| Crystal | Space group | Functional | Theoretical minimum direct band gap [eV] |
|---|---|---|---|
| SnGeCO₆ | P312 | LAK | 1.674 |
| ordered NaZnP₀.₅As₀.₅ | P6̄m2 | M06-SX | 1.710 |
| LiSb3O4Cl2 | Amm2 | r2SCAN+D4 | 2.995 |
| Na2InBiCl6 | R3 | HSE06 | 3.891 |